We ran HSE06 on Sr2Ag2AsPO8 in Amm2 (+2% uniaxial strain along [010]) and found that its computed min. direct gap is 4.257 eV.